First-principles data

Cd3SeS2 (Fdd2) was studied in r2SCAN+rVV10, where its cadmium 4d occupation number per atom equals 10, its centroid of the occupied Cd 4d PDOS (E_VBM = 0) equals -7.68 eV, its selenium 4p occupation number per atom equals 5.2, its centroid of the occupied Se 4p PDOS (E_VBM = 0) equals -1.79 eV, its sulfur 3p occupation number per atom equals 5.2 and its centroid of the occupied S 3p PDOS (E_VBM = 0) equals -2.17 eV.
C16H20CuN14 (P-1) was studied in r2SCAN+rVV10, where its copper 3d occupation number per atom equals 9.3, its centroid of the occupied Cu 3d PDOS (E_VBM = 0) equals -2.25 eV, its carbon 2p occupation number per atom equals 2.5, its centroid of the occupied C 2p PDOS (E_VBM = 0) equals -5.75 eV, its nitrogen 2p occupation number per atom equals 3.8 and its centroid of the occupied N 2p PDOS (E_VBM = 0) equals -4.48 eV.
Within r2SCAN, TaNi2Ir (Cmcm) is found to have a tantalum 5d occupation number per atom of 4.0, a normalized first moment of the occupied Ta 5d projected density of states about EF of -3.64 eV, a nickel 3d occupation number per atom of 8.8, a normalized first moment of the occupied Ni 3d projected density of states about EF of -2.25 eV, an iridium 5d occupation number per atom of 8.0 and a normalized first moment of the occupied Ir 5d projected density of states about EF of -3.69 eV.
Pd3AuGa2 (Ibam) was studied in r2SCAN, where its palladium 4d occupation number per atom equals 9.3, its normalized first moment of the occupied Pd 4d projected density of states about EF equals -2.84 eV, its gold 5d occupation number per atom equals 9.6, its normalized first moment of the occupied Au 5d projected density of states about EF equals -4.92 eV, its gallium 4s occupation number per atom equals 1.2 and its normalized first moment of the occupied Ga 4s projected density of states about EF equals -6.69 eV.
NZP-type BaTi4(PO4)6 was studied in r2SCAN, where its barium 5p occupation number per atom equals 5.9, its centroid of the occupied Ba 5p PDOS (E_VBM = 0) equals -10.15 eV, its titanium 3d occupation number per atom equals 1.9, its centroid of the occupied Ti 3d PDOS (E_VBM = 0) equals -3.75 eV, its phosphorus 3p occupation number per atom equals 1.0 and its centroid of the occupied P 3p PDOS (E_VBM = 0) equals -5.02 eV.
NbNi4Al (C2/m) was studied in r2SCAN, where its niobium 4d occupation number per atom equals 4.4, its normalized first moment of the occupied Nb 4d projected density of states about EF equals -3.08 eV, its nickel 3d occupation number per atom equals 8.9, its normalized first moment of the occupied Ni 3d projected density of states about EF equals -1.93 eV, its aluminum 3p occupation number per atom equals 2.6 and its normalized first moment of the occupied Al 3p projected density of states about EF equals -3.76 eV.
Ni3P (Pnma) was studied in r2SCAN, where its nickel 3d occupation number per atom equals 8.9, its normalized first moment of the occupied Ni 3d projected density of states about EF equals -2.17 eV, its phosphorus 3p occupation number per atom equals 3.8 and its normalized first moment of the occupied P 3p projected density of states about EF equals -6.18 eV.
Within r2SCAN, HfZrTiNi2Pd2As4 (Pm) is found to have a hafnium 5d occupation number per atom of 3.1, a normalized first moment of the occupied Hf 5d projected density of states about EF of -3.29 eV, a zirconium 4d occupation number per atom of 3.1, a normalized first moment of the occupied Zr 4d projected density of states about EF of -3.17 eV, a titanium 3d occupation number per atom of 2.9 and a normalized first moment of the occupied Ti 3d projected density of states about EF of -2.32 eV.
RbReO3S (P2_1/c) was studied in r2SCAN, where its rubidium 4p occupation number per atom equals 6.0, its centroid of the occupied Rb 4p PDOS (E_VBM = 0) equals -8.87 eV, its rhenium 5d occupation number per atom equals 4.3, its centroid of the occupied Re 5d PDOS (E_VBM = 0) equals -4.66 eV, its oxygen 2p occupation number per atom equals 4.7 and its centroid of the occupied O 2p PDOS (E_VBM = 0) equals -2.99 eV.
Sc4Ru3Ga (R-3m) was studied in r2SCAN, where its scandium 3d occupation number per atom equals 1.8, its normalized first moment of the occupied Sc 3d projected density of states about EF equals -2.02 eV, its ruthenium 4d occupation number per atom equals 7.5, its normalized first moment of the occupied Ru 4d projected density of states about EF equals -2.02 eV, its gallium 4s occupation number per atom equals 1.2 and its normalized first moment of the occupied Ga 4s projected density of states about EF equals -6.86 eV.
Mg2ZrTa3N6 (C2/m) was studied in r2SCAN, where its zirconium 4d occupation number per atom equals 2.5, its normalized first moment of the occupied Zr 4d projected density of states about EF equals -4.57 eV, its tantalum 5d occupation number per atom equals 3.2, its normalized first moment of the occupied Ta 5d projected density of states about EF equals -4.44 eV, its nitrogen 2p occupation number per atom equals 4.4 and its normalized first moment of the occupied N 2p projected density of states about EF equals -5.31 eV.
CeAcSbO2 (I4mm) was studied in r2SCAN, where its actinium 5f occupation number per atom equals 0.4, its normalized first moment of the occupied Ac 5f projected density of states about EF equals -3.46 eV, its antimony 5s occupation number per atom equals 1.6, its normalized first moment of the occupied Sb 5s projected density of states about EF equals -8.61 eV, its antimony 5p occupation number per atom equals 3.6 and its normalized first moment of the occupied Sb 5p projected density of states about EF equals -1.60 eV.
ZrNi2Ir (Pmmn) was studied in r2SCAN, where its zirconium 4d occupation number per atom equals 3.1, its normalized first moment of the occupied Zr 4d projected density of states about EF equals -2.93 eV, its nickel 3d occupation number per atom equals 8.8, its normalized first moment of the occupied Ni 3d projected density of states about EF equals -1.91 eV, its iridium 5d occupation number per atom equals 8.0 and its normalized first moment of the occupied Ir 5d projected density of states about EF equals -3.16 eV.
C4H2N2O4 (P212121) was studied in r2SCAN+rVV10, where its nitrogen 2p occupation number per atom equals 3.8 and its centroid of the occupied N 2p PDOS (E_VBM = 0) equals -6.30 eV.
Within r2SCAN, CaMnPtGe2 (I-4m2) is found to have a germanium 4p occupation number per atom of 3.4 and a normalized first moment of the occupied Ge 4p projected density of states about EF of -3.40 eV.
Ce5Ru3Al2 (R3) was studied in r2SCAN, where its aluminum 3p occupation number per atom equals 1.9 and its normalized first moment of the occupied Al 3p projected density of states about EF equals -2.24 eV.